V_O defect in the interface region of a-Al2O3 on a-InGa3Zn2O8, a-InGa3Zn2O8 side, 3.9 Å from interface 2, local coordination 2 Ga + 1 Zn
functional: HSE06 hybrid DFT
remark: one site in one model; one charge is only metastable; the glass itself may hold the carrier; a lower structure may be missing; this method missed its lab check
transition level above valence band of amorphous InGa3Zn2O8 (+2/+1): 3.28 eV
transition level below conduction band of amorphous InGa3Zn2O8 (+2/+1): -0.42 eV
transition level above valence band of amorphous Al2O3 (+2/+1): 2.88 eV
transition level below conduction band of amorphous Al2O3 (+2/+1): 2.56 eV

interstitial-type H defect near the boundary of non-crystalline HfO2 on non-crystalline InGa3Zn2O8, depth of 0.6 Å in amorphous InGa3Zn2O8 from interface 2, 1 O neighbor(s) in charge state +1, 1 Ga and 1 Hf neighbor(s) in charge state -1
functional: TASK
remark: one site in one model; a metastable level in HSE06; the glass itself may hold the carrier; the same calculation in HSE06 missed its lab check
transition level above valence band of amorphous InGa3Zn2O8 (0/-1): 0.06 eV